| compound | space group | case | method | remark | result |
|---|---|---|---|---|---|
| In2Ga6P7As | Cm | P_Ga^{0} defect (site 4 of 4), 32-atom cell, μ_i = μ_i(pure element) | r2SCAN meta-GGA | doubtful: it includes the strain energy of another functional's geometry | formation energy 2.89 eV |
| VCoAs | - | (110) thin film, about 8 Å thick, orientation given in the ordered crystal's axes, with iridium in place of the outermost cobalt | HSE06 hybrid DFT | - | electron affinity χ 4.67 eV |
| delafossite CuAlO2 | R-3m | Sb substituting for Cu, 1 in 13 | HSE06 hybrid DFT | - | lattice parameter along the a axis 2.856 Å; length of lattice vector c 17.19 Å; average distance from the dopant site to its 2 nearest neighbors 2.125 Å; per-atom volume change ΔV/V_0 1.643 % |
| Ge2ZrF8 | C2/m | nanosheet, 1L nanosheet | vdW-DF2 | - | calculated electronic band gap 4.95 eV |